DFT results

## amorphous SiO2 with 4.1 OH per nm², band of the antisymmetric deformation of CH3 bonded to N (mixed with the umbrella of CH3 bonded to N; 8 modes per cell) at the reacting site before the step O-H* + O-Hf(C5H5)(NMe2)2* → (O)2Hf(C5H5)(NMe2)* + HNMe2 (earlier: HfCp(NMe2)3 binds at O-H and loses NMe2 as HNMe2), 1.5 nm² cell
r2SCAN+rVV10 results
remark: such values missed their lab check in r2SCAN+rVV10; one small patch, and a learned potential made the glass
harmonic band position averaged over modes with intensities as weights: 1478 cm-1
harmonic vibrational frequency upon H-to-D isotopic substitution: 1062 cm-1

## β-Si3N4 (P63/m), P on Si's site next to a vacancy of Si, charge -3, Cs symmetry, local vibrational mode: the 3rd highest of 3 found about its light atoms, mostly of atoms other than the defect's P, in a phonon gap
r2SCAN results
remark: its lab check passed, but had no case like this; further local modes may be missing; may lie within the host's longitudinal optical band
wave number within the harmonic approximation: 778 cm-1
ν̃_harm (¹⁴N → ¹⁵N at an N 1.72 Å from the defect P): 765 cm-1

## otherwise H-covered Si(110), band of the Si-H stretch of SiH bonded to three Si (2 modes per cell) at the reacting site before the step BH3(g) → BH2* + H* (at two bonded surface atoms (bare Si and bare Si)), 1.3 nm² cell
PBEsol results
harmonic band position averaged over modes with intensities as weights: 2072 cm-1

## monoclinic HfO2 (P21/c), Y on Hf's site next to interstitial H, charge 0, C1 symmetry, local vibrational mode: the 2nd highest of 2, a bend or wag of H across its bond to O
r2SCAN results
wave number within the harmonic approximation: 905 cm-1
harmonic wavenumber after ¹⁶O → ¹⁸O isotopic substitution of one oxygen atom 0.98 Å from the defect's hydrogen: 902 cm-1